Calculated properties

WPtNi₂ [I-4m2, No. 119]
functional: DFT (r2SCAN)
mass per unit volume: 16.03 g/cc
average nearest-neighbor distance ⟨dNN⟩: 2.583 Å
cell length a: 3.652 Å
unit cell dimension c: 7.707 Å
average nearest-neighbor distance at the 12-coordinate Pt site: 2.631 Å

Al4PAsSb2 [I-42m]
functional: TASK
remark: doubtful
electron effective mass m*: 0.27 m_e